When Cs$_2$AgAuI$_3$Cl$_3$ (space group Fmm2) is calculated with PBEsol (remark: doubtful: it includes the strain energy of another functional's geometry), the mixing energy relative to Cs$_2$Au$_2$I$_3$Cl$_3$ and Cs$_2$Ag$_2$I$_3$Cl$_3$ in the Fmm2 structure is 8.791 meV atom⁻¹.